Simulation summary

HfTa₃CN₃ [Pm-3m] by HSE03 → calculated band gap E_g 0.0 eV
BaCdPt₂O₆ [Amm2] by MACE-MPA-0 (machine-learned potential) (remark: doubtful: the cell is unstable against strain in DFT) → bulk modulus 116 GPa